First-principles data

At the B2GP-PLYP-D3(BJ)//ωB97X-D3(BJ) level, the gas-phase ion-pair formation e⁻ + SbCl3(NMe3) → SbCl2(NMe3)⁺ + Cl⁻ + e⁻ (remark: not checked against measurements) shows a thermodynamic energy threshold E_thr at 0 K of 5.89 eV.
At the r2SCAN+rVV10//rev-vdW-DF2 level, the elementary step Si₃H₈* → SiH₃SiH₂SiH₂* + H* on CoSi₂(111) (Si termination) with CH₂CHCH₂ pre-adsorbed at 6.3 per nm² (supercell area of 1.12 nm²) (remark: not checked against measurements; the surface itself rearranges; the layer rearranges into a higher form than its reference, and a lower one may exist; an adsorbed state may be short-lived; the search may have missed a lower arrangement of the layer) shows a ΔE_rxn (species adsorbed separately) of 0.85 eV.
At the DD-RSH-CAM level, a rhodium atom occupying an yttrium lattice site in YAG (Al₅O₁₂Y₃) (remark: this charge state isn't settled) shows a closest rhodium–oxygen distance, charge state +4 of 1.95 angstrom, a Rh displacement from the ideal lattice site, charge state +4 of 0.53 angstrom, a closest rhodium–oxygen distance, charge state +3 of 1.95 angstrom and a Rh displacement from the ideal lattice site, charge state +3 of 0.50 angstrom.
According to LAK on r2SCAN geometries, an O atom (bonded to 1 Ga and 2 Zn; 3.08 Å from the defect) at interstitial H (charge -1; as H on metal; nearest metals Zn at 1.6 Å, Zn at 1.6 Å, Ga at 3.0 Å, Zn at 3.5 Å and Zn at 3.6 Å) in amorphous GaZnO_x (Ga/Zn = 1/2) (remark: such values missed their lab check; a learned potential made the glass; usually not the lowest form at this charge; includes a lasting rearrangement of the glass) has an oxygen-17 quadrupolar coupling C_Q of 4.31 MHz.
At the rev-vdW-DF2 level, gaseous In2(C10H22N2O2)(iPr)4 (C10H22N2O2 has SMILES CC(C)(C)N([O-])CCN([O-])C(C)(C)C) (from the crystal with space group P21/c, Z = 4 per primitive cell, hypothetical packing taken from the Ga analogue) shows an electric dipole moment of 4.04 D, an average In-O bond distance of 2.157 angstrom, an average In-C bond distance of 2.217 angstrom and an average In-N bond distance of 2.354 angstrom.
At the r2SCAN + harmonic transition-state theory level, N vacancy close to the GaN(0001)/Al₂O₃ interface (3.5 Å into the GaN from interface 2, the N face, (000-1), of GaN against Al2O3, total charge +2, reaction: H in the N vacancy → the vacancy + H on a nearby anion) (remark: one path at one site in one model; only H's modes are counted; no tunnelling; not checked against measurements) shows a hydrogen-to-deuterium isotope effect on the forward reaction rate at 125 °C of 1.1, a hydrogen-to-deuterium isotope effect on the forward reaction rate at 400 °C of 1.3, a reverse H/D kinetic isotope effect at 125 °C of 4.2 and a reverse H/D kinetic isotope effect at 400 °C of 2.5.
At the r2SCAN+rVV10 level, the reaction Si-O + HCl → Si-Cl + H-O of one molecule with one Si-O bond in amorphous SiO2 of ordinary density, built by bond switching (at one 1.61 Å bond picked as typical, with the attacked Si bonded to 4 O, and the leaving O to 2 Si at an angle of 146° to the bond) (remark: this method missed its lab check on reaction energies; the glass is a bond-switching model; the attacked bond doesn't fully break) shows a reaction free energy ΔG (T = 25 °C, p = 1 bar for each gas) of 1.75 eV, a reaction free energy ΔG (T = 400 °C, p = 1 bar for each gas) of 2.34 eV and a reaction free energy ΔG (T = 900 °C, p = 1 bar for each gas) of 3.08 eV.
According to DFT (r2SCAN), a gold atom occupying a zinc lattice site in cubic ordered Mg₀.₂₅Zn₀.₇₅Se [P-43m, no. 215] (atomically ordered alloy) has a gold Bader net charge at a total defect charge of -1 of -0.01 e.
According to r2SCAN+rVV10, polar o-HfO₂ (Pca21) with 12.5% Y on the cation sublattice in adjacent-site clusters and 3.12% compensating vacancies on the O sublattice (zero stress, Hf₂₈Y₄O₆₂ supercell, lowest-energy unconstrained polarization switching path found for 32 formula units) (remark: not checked against measurements) has a ΔEsw (switching barrier) of 25.5 meV per formula unit.
At the DFT (LDA) level, an α-In2Se3-type monolayer of Ga2S2Se (S-Ga-S-Ga-Se from the bottom) (relaxed from a polar start, fourfold metal below and sixfold above) (remark: not checked against measurements) shows a unit-cell parameter of 3.620 angstrom, a vertical centre-to-centre distance between the highest and lowest atoms of 5.96 angstrom, a middle anion height relative to the mean metal height, up positive of 0.351 angstrom, a 2D polarization Pz (+z upward, normal to the layers) of -10.80 pC/m and an electrostatic potential difference (top vacuum minus bottom vacuum) of -1.220 V.
At the r2SCAN on r2SCAN+rVV10 geometries level, vanadium-doped 2H-MoTe₂ (P63/mmc) at a doping level of 2.6×10²⁰ atoms/cm³ (2% Mo-site substitution) (layered bulk, periodic dopants (q = 0), undoped r2SCAN+rVV10 cell, w/o SOC) (remark: not checked against measurements) shows an EV(doped) − EV(undoped) with the host cores aligned of 0.037 eV, a Bloch spectral weight of the VB edge of 92 %, a vanadium character of the valence band edge of 4.7 %, a conduction-band shift ΔEc relative to the undoped crystal, aligned at the host cores of 0.013 eV, a retained spectral weight at the conduction band minimum (CBM) of 99 % and a V-projected weight of the conduction-band edge of 1.3 %.
According to r2SCAN + transition-state theory with r2SCAN vibrations, orthorhombic NiSi [Pnma, no. 62] (stoichiometric composition) (remark: this method missed its lab check on diffusion in compounds; a lower path may exist) has an activation volume ΔV* of the net-transport diffusion coefficient of complete formula units along a (not a tracer coefficient) of 0.69 atomic volumes.
At the HSE06 on r2SCAN geometries level, an O atom (bonded to 2 In, 1 Ga and 1 Zn; 3.53 Å from the defect) at interstitial H (charge -1; as a hydroxyl; nearest metals Ga at 2.4 Å, Ga at 2.8 Å, Zn at 2.8 Å, In at 2.9 Å and In at 3.1 Å) in In-Ga-Zn oxide (amorphous, 2:3:1 metal atomic ratio) (remark: such values missed their lab check; a learned potential made the glass; it may ionize in a larger cell; metals trap two of the electrons, and in HSE06 such forms are almost never as stable as charge +1; includes a lasting rearrangement of the glass) shows an oxygen-17 quadrupolar coupling C_Q of 3.62 MHz.
At the r2SCAN on r2SCAN+rVV10 geometries level, an F atom (in CF; bonded to C) of reacted CF2 (split into CHFO (with OH from the slab, with no bond to the surface) and F (on Mg)) on MgO with a hydroxylated (111) face carrying bridging OH at an areal density of 13.1 nm⁻² (surface concentration Γ = 1.09 nm⁻²) (remark: other products may be lower; less sure, as electrons probably drifted into a level that the hole pulls down) shows a Bader charge of F with the core hole (hole charge included) of 0.06 e and an increase in the adsorbate's Bader electron population with the core hole (an overestimate of the charge transfer) of 0.25.
At the rev-vdW-DF2 level, the reaction MoCl5* → MoCl4* + Cl* on Si-terminated Mo3Si(110) precovered with 14.8 H per nm² (1.35 nm² cell) (remark: this method missed its lab check on clean surfaces' barriers; the layer rearranges into a higher form than its reference, and a lower one may exist; a lower path, on which other bonds change too, may exist) shows an Ea from the adsorbed reactant of 0.37 eV and a ΔΔE_TS (covered − clean, each vs. gas phase) of 0.68 eV.
According to optB86b-vdW on r2SCAN geometries, vacancy-assisted yttrium migration in hexagonal NTa [P-62m, no. 189] (substituting for Ta, as a complex with a vacant Ta site) (remark: not checked against measurements; may not be converged with the cell's size) has a solute–vacancy binding energy (positive = attractive) of -0.32 eV.
At the harmonic transition-state theory on rev-vdW-DF2 level, the reaction Mo(PhEt)* → Mo(cyclo[C(CHCH3)CHCHCHCHCH])* + H* on Mo(321) (PhEt: ethylbenzene) (remark: this method missed its lab check on barriers; an adsorbate's ring lies on the surface, and has nearly left its metal; the barrier may be too low, as DFT didn't follow the whole path) shows a decadic logarithm of the forward rate coefficient in s⁻¹ at 200 °C of 10.0, a decadic logarithm of the forward rate coefficient in s⁻¹ at 300 °C of 10.6 and a decadic logarithm of the forward rate coefficient in s⁻¹ at 400 °C of 11.0.
At the hybrid DFT (HSE06) level, a gallium monovacancy in cubic GaSb (global-minimum configuration found for each charge state) (remark: the spin is unsure; not checked against measurements) shows a lowest of the three principal elastic dipole components, charge -1, Fermi level pinned to the VBM (positive = lattice dilation) of -9.8 eV, an intermediate principal value of the force dipole tensor (elastic dipole, positive for dilation of the crystal) in the -1 charge state, EF at the valence band top of -9.8 eV and a largest elastic dipole eigenvalue at charge -1, Fermi energy at the valence-band maximum (positive if the lattice expands) of -3.2 eV.
According to DFT (r2SCAN), a Ga atom (bonded to 6 O; 3.90 Å from the defect) at interstitial H (charge -1; as H on metal; nearest metals Ga at 1.5 Å, Ga at 2.6 Å, Ga at 2.6 Å, Ga at 2.7 Å and Ga at 3.4 Å) in Ga₂O₃ in the amorphous phase (remark: such values missed their lab check; a learned potential made the glass; usually not the lowest form at this charge) has a ⁷¹Ga quadrupolar coupling constant C_Q of 9.1 MHz and an asymmetry parameter of the nuclear quadrupole interaction of 0.74.
At the hybrid DFT (HSE06) level, a Si atom (bonded to 3 Si at 2.35 to 2.48 Å; 2.1 Å from the defect's centre; 2.4 Å into the Si from the interface) at a Si vacancy (charge 0; 3.4 Å into the Si from the interface) in a stack of Si₀.₅Ge₀.₅ grown pseudomorphically on Si(001) (remark: one small model of the interface) shows an IAO partial charge on Si in the ground state of -0.02 e.
At the hybrid DFT (HSE06) level, a zinc atom occupying a magnesium lattice site in cubic ordered Mg₀.₇₅Cd₀.₂₅Te [P-43m, no. 215] (atomically ordered alloy) shows an only stable charge state q of 0.00 e.
According to LAK on r2SCAN geometries, an O atom (bonded to 1 In and 2 Ga; 2.81 Å from the defect) at an O vacancy with one H 2.3 Å away (charge -1; as H on metal; the missing O was bonded to 2 In and 2 Zn; the metals nearest to the vacant site are Zn at 1.6 Å, In at 1.8 Å, Zn at 1.9 Å, In at 2.3 Å and Ga at 3.4 Å) in amorphous InGaZnO₄ generated with a cooling rate of 270 K/ps (remark: such values missed their lab check; a learned potential made the glass; it may ionize in a larger cell; metals trap two of the electrons, and in HSE06 such forms are almost never as stable as charge +1) has an oxygen-17 quadrupolar coupling C_Q of 3.75 MHz.
According to hybrid DFT (HSE06), Au on Ga's site in zinc-blende GaAs [F-43m] (charge +1, spin 3/2, about C3v symmetry, nucleus: As with 4 Ga at 2.45 to 2.46 Å, 6.21 Å from the atom with the most spin, mean of 3 alike) (remark: the ground state is unsure; the isotropic part lacks core polarization; in a test radical the isotropic part was over 25% off the all-electron value) has a ⁷⁵As isotropic hyperfine coupling constant a_iso of 11.1 MHz and an axial hyperfine interaction parameter b for ⁷⁵As (where A∥ = a + 2b) of 4.59 MHz.
According to PBE0-D3(BJ)/SMD//B3LYP-D4, the aqueous oxidation of the Si-Si bond of SiH(OSiH3)2-SiH3 (a cluster model of silicon's native oxide) by H2O2 with HCl (3 further explicit waters, etchant at 1 mol/L, its parts already together, one-step oxidation) (remark: this method missed its lab check) has a reactant-complex free energy at 25 °C, referenced to the free reactants of 37.4 kJ mol⁻¹, a Gibbs free energy of activation from the separated reactants, 2 × Si–O formed, Si–Si and O–O broken, 3 H transferred, T = 25 °C of 108.0 kJ mol⁻¹ and a Gibbs free energy of the product complex relative to the separated reactants at 25 °C of -501.1 kJ mol⁻¹.